Calculated properties

Q: What does r²SCAN give for a neutral Be vacancy in ZnBe2Se3 [Cc] (site 4a at -0.0 0.42 0.0, Be-rich)?
A: The unrelaxed formation energy E_f is 3.98 eV.

Q: What does r²SCAN give for the neutral calcium vacancy in Ca10(O2)(PO4)6 [#147] (site 2d at 1/3 2/3 0.52, Ca-rich)?
A: The unrelaxed formation energy E_f is 10.03 eV.

Task: estimate the r²SCAN result for the neutral nitrogen vacancy in Mg2CrTaN4 [#10] (site 2m at 0.25 0 0.73, N-rich).
Answer: unrelaxed formation energy E_f 3.28 eV

Task: estimate the r²SCAN result for the neutral copper vacancy in Cu2MgO4 [#88] (Cu-rich).
Answer: unrelaxed formation energy E_f 5.49 eV and total moment difference (final − initial) 0.9 Bohr magnetons